DFT results

Compound  System  Method  Remark  Result
HCHO* dissociation to CH2* + O* at the (100) surface of rhodium  -  RPBE//rev-vdW-DF2  not checked against measurements  reaction energy for separately adsorbed reactants and products 0.06 eV
Si(110) surface with each topmost Si atom bonded to one H atom  etch step (*Si)(*SiH)2Si• + F2(g) → (*Si)(*SiH)2SiF + F(g) (the dangling bond taking F from F2), computational cell spanning 1.25 nm² in the surface plane  HSE06-D3(BJ)//r2SCAN+rVV10 with a ωB97M-V cluster correction  not checked against measurements; other bonds change too  E_rxn (non-interacting products minus non-interacting reactants) -4.32 eV; ΔE (separated reactants → adsorbed products) -7.92 eV; desorption energy of the gas-phase product 3.60 eV
NH3(ads) → NH2(ads) + H(ads) on Mo(321) at a F precoverage of 10.8 nm⁻²  1.11 nm² of surface per periodic cell  RPBE//rev-vdW-DF2  not checked against measurements  reaction energy for separately adsorbed reactants and products 0.10 eV
amorphous-phase SiO2, θ(F) = 4.1 nm⁻²  etch step (*O)SiF3 + CF3(g) → *O• + SiF3(CF3)(g) (CF3• breaking the last Si-O back bond, from the Si side; once the site has reacted with 2 HF), initial bond lengths at one Si site: Si–F 1.56, 1.57, 1.57 Å, Si–O 1.60 Å, cell area 1.45 nm²  HSE06-D3(BJ)//r2SCAN+rVV10  not checked against measurements; one patch of a glass that a learned potential made; one site of one small amorphous model; other bonds change too; the surface is metastable, as it has a lower form  energy of the separated products relative to the separated reactants 3.01 eV; ΔE_rxn (separated reactants → adsorbed products, before desorption) 2.53 eV; E_des of the gaseous product 0.49 eV